Computed values

We ran r2SCAN meta-GGA on TiNi4Al5 [P4/mmm] and found that its DOS near E_F (about ±0.2 eV) is 0.471 states/eV per atom.